formula & system & theory & remark & result \\
\hline
Mg at the Σ5 symmetric tilt grain boundary on the (310) plane with [001] tilt axis in fcc Rh & 0.91 nm² per solute atom & r2SCAN & not checked against measurements & surface segregation energy from a substitutional site in bulk Rh, solute at its most stable site on either fracture surface (negative if bound) -1.17 eV \\
tungsten at the coincidence-lattice interface between Rh(111) and the N-terminated (000-1) face of wurtzite-structure AlN & interfacial solute density of one atom per 0.75 nm², 4:3 surface cells in coincidence at 30°, AlN side strained by -0.1% and -0.1% & r2SCAN & not checked against measurements; an idealized interface, with no sites tried inside the AlN & free-surface segregation energy in rhodium, solute on the Rh fracture surface, referenced to a bulk substitutional site (negative if bound) -0.37 eV \\